First-principles data

| Crystal | System | Method | Remark | Result |
|---|---|---|---|---|
| HCO* dissociation to CO* + H* at the (321) surface of molybdenum | - | harmonic transition-state theory on r2SCAN+rVV10//rev-vdW-DF2 | the same calculation in rev-vdW-DF2 missed its lab check on barriers | log10 of the forward rate constant in s⁻¹ (200 °C) 8.7; log10 of the forward rate constant in s⁻¹ (300 °C) 9.6; log10 of the forward rate constant in s⁻¹ (400 °C) 10.2; log10 of the backward rate constant in s⁻¹ (300 °C, per site at unit coverages) 4.0 |
| In-Ga-Zn oxide (amorphous, 2:1:1 metal atomic ratio) | O atom (bonded to 1 In, 1 Ga and 1 Zn at 1.82 to 2.18 Å), quenched structure 3, no defects | DFT-r2SCAN | such values missed their lab check; a learned potential made the glass; the sign means little, as η is near 1 | quadrupole coupling C_Q of ¹⁷O -3.55 MHz; field-gradient asymmetry η 0.96 |